| compound | symmetry | system | theory | remark | result |
|---|---|---|---|---|---|
| alpha-quartz SiO2 | No. 154 | Ga_Si center | r2SCAN | - | r_min(Ga–O), charge state q = 0 1.77 Å; off-center distance of the Ga dopant, charge state 0 0.28 Å; r_min(Ga–O), charge state q = -1 1.81 Å; off-center distance of the Ga dopant, charge state -1 0.11 Å |
| gas-phase ligand-exchange intermediate (reactants Nb(CH3)3Cl2 + AlH3, products NbH(CH3)3Cl + AlH2Cl) | - | singlet, with both the old and the new bonds | ωB97X-D3(BJ) | - | Nb-Cl bond length (bond that breaks during the reaction) 2.61 Å; Nb-Cl Mayer bond order (bond broken by the reaction) 0.55; Al-H bond length (bond that breaks during the reaction) 1.66 Å; Al-H Mayer bond order (bond broken by the reaction) 0.44; niobium–hydrogen distance for the bond that the reaction forms 1.87 Å; Mayer bond order of the new Nb–H bond made by the reaction 0.49 |
| hydroxylated (0001) surface of α-Al2O3 with a bridging OH density of 15.3 nm⁻² | - | Cl atom (bonded to Sn; accepting an H bond from O; one of 4 alike) of intact adsorbed SnCl4, coverage 0.73 per nm² | PBEsol ΔSCF on r²SCAN+rVV10 geometries | not checked against measurements; a bond of the surface opens | ΔEB(Cl 2p3/2) relative to Sn-bonded Cl in SnCl4 gas -2.83 eV |
| tetragonal YAu2Si2 | No. 139 | - | RPBE + Boltzmann transport | the same calculation in r2SCAN missed its lab check | ρph along the a axis at 673 K 46.0 μΩ-cm; phonon-limited electrical resistivity along c at 673 K 42.2 μΩ-cm; orientationally averaged phonon-limited resistivity at 673 K 44.7 μΩ-cm |